Calculated properties

CaMg4Pd2 (space group P42/mnm) by DFT-r2SCAN => energy of formation -0.5 eV per atom